r2SCAN+rVV10 predicts that AgAsF6 in Fm-3m has a magnetic moment of 0.00 μB/atom.
DD-r2SCANH with spin-orbit coupling gives La$_{2}$O$_{5}$Sr$_{2}$ in Cmcm a theoretical band gap of 5.60 eV.
DFT (r2SCAN) predicts that EuIn$_{2}$Ir in Cmcm has a shear modulus of 30 GPa and a Young's modulus of 80 GPa.
DFT-PBEsol gives Al$_{2}$Co$_{3}$Sc in P$\bar{3}$m1 a magnetic moment of 0.00 μB/atom.